Computed values

| Crystal | Symmetry | Functional | Lowest optical phonon at the zone centre (negative if imaginary) [cm⁻¹] |
|---|---|---|---|
| HgZn3STe3 | R3m | r²SCAN | 19.82 |